Simulation summary

PET-MAD-S 1.6 (machine-learned potential) run on HfTi2Sb in Cmcm finished: bulk modulus K = 107 GPa
optB86b-vdW run on Ba4PI5 in P-1, Te dopant on an I site (Te_I) (site 3 of 3), 1 out of 15 (remark: doubtful: it includes the strain energy of another functional's geometry) finished: substitutional energy = 2.22 eV
SevenNet-l3i5+D3(BJ) (machine-learned potential) run on Ca2ZnO3 in Cmc21 finished: formation energy per atom = -2.46 eV per atom
LDA run on ζ-Cu10Sn3 in P63/m finished: average DOS within approximately ±0.4 eV of the Fermi level = 0.232 states/eV per atom
HSE06 run on Ag3NO3Se in R3c, Be dopant on a N site (Be_N), 1 out of 4 finished: theoretical widest gap in the density of states around EF = 1.854 eV, theoretical gap between the highest occupied and lowest unoccupied levels = 0.000 eV
PBEsol+D3(BJ) run on LiHg2GaTe4 in I-42m finished: elastic stiffness c44 = 20.78 GPa, VRH Poisson's ratio = 0.358, longitudinal acoustic velocity (polycrystalline average) = 2.961 km s⁻¹, transverse elastic wave velocity in the polycrystal = 1.392 km s⁻¹, elastic Debye temperature θD = 148.6 K
r²SCAN0 run on Cd2Sn3ZnO6 in Cm finished: theoretical gap between the highest occupied and lowest unoccupied levels = 1.368 eV
HSE06 run on CdAl4As4S in Cm finished: theoretical electronic band gap = 2.28 eV
r2SCAN run on Li2PbO3 in C2/c, (0 1 0)-oriented surface, film thickness 4.6 Å finished: E_surf = 1.57 J m-2
WC run on Ga2Al2BAs5 in R3m, neutral Ga vacancy (V_Ga) (site 2 of 2), 40 atoms per supercell, pure elements as reference (remark: doubtful: it includes the strain energy of another functional's geometry) finished: E_form = 2.66 eV
r2SCAN run on AgHg2AlTe4 in I-42m, Pb substituting for Ag, 1 in 4 (remark: doubtful) finished: substitutional energy = 0.57 eV
r2SCAN run on NiSnO3 in R-3, (0001)-oriented surface, film thickness 9.2 Å finished: net magnetic moment μ = 0.40 μB per atom
HSE06 run on Al2SbBi, slab model of the (110) surface, about 9 Å thick, with phosphorus in place of the outermost bismuth finished: theoretical electronic band gap = 1.23 eV
rev-vdW-DF2 run on Ti6Al2C in Fm-3m, (111) surface, 18.9 Å film finished: work function = 4.48 eV
r2SCAN run on HfMoN in P4/nmm, (1 0 0)-oriented surface, film thickness 9.5 Å finished: mean nearest-neighbour distance = 2.163 Å, film thickness measured between the outermost atomic centers = 7.783 Å, shortest interatomic distance = 2.049 Å
PBEsol run on KNaZnO2 in C2/c, (110) surface, 9.7 Å film finished: E_surf = 0.57 J m-2
r²SCAN+SOC run on Sc4Ge2O in I4/mmm, Bi dopant on a Ge site (Bi_Ge), 1 out of 10 (remark: doubtful: it includes the strain energy of another functional's geometry) finished: substitutional energy = 0.58 eV
r²SCAN+D3(BJ) run on YRh2Sn in P63/mmc, (10-10)-oriented surface, film thickness 11.5 Å finished: work function = 3.81 eV
SevenNet-0 (machine-learned potential) run on Rh8Pt in I4/mmm finished: volume per atom = 14.4 A^3/atom
r2SCAN run on Pt2AuCu in P63/mmc finished: volume per atom = 15.0 A^3/atom
BEEF-vdW run on MgCd2Hg2S5 in Imm2, (1 0 0)-oriented surface, film thickness 8.2 Å finished: ionization energy = 6.11 eV
r2SCAN run on Ca2RhAgN in P4/mmm, neutral Ag vacancy (V_Ag), periodic cell with 30 atoms finished: average outward movement of the atoms coordinating the defect site = -0.001 Å, maximum atomic displacement in the host lattice = 0.019 Å
WC+U run on KCrS2 in P-3m1, (10-10)-oriented surface, film thickness 12.4 Å (remark: doubtful: it includes the strain energy of another functional's geometry) finished: E_surf = 0.52 J m-2
r²SCAN+D3(BJ) run on SnMoS4 in Cm finished: theoretical electronic band gap = 0.22 eV